Within ωB97M-V//ωB97X-D3(BJ), gaseous Mg(OMe)⁻ (anion of: methoxomagnesium) is found to have a ground-state spin multiplicity (2S + 1) of 1.
the V_Al–O_N complex at the 180° (21-30) domain wall in wurtzite AlN (an IDB* with a kink every 2½ cells, whose step moves those kinks, charge -2, defect at (0.333, 0.667, 0) and (0.333, 0.667, -0.5) of the non-polar parent's cell, one defect per 82 Å² of wall) was studied in r²SCAN on r²SCAN+rVV10 geometries (remark: not checked against measurements), where its Eb of the pristine domain wall (same wall area) equals 1.027 eV.
η2-CuAl (r2SCAN structure, axes b < c < a) was studied in LAK + Boltzmann transport with a constant mean free path (remark: the same calculation in r2SCAN missed its lab check), where its ordinary RH at 295 K (low-field limit, directional average, negative if electron-like) equals 1.44 ×10⁻¹⁰ m³/C.
Within rev-vdW-DF2, the reaction H2* + F* → HF* + H* on Mo/Si-terminated tetragonal MoSi2(110) (remark: this method missed its lab check) is found to have a reaction barrier referenced to the separately adsorbed reactants of 1.12 eV.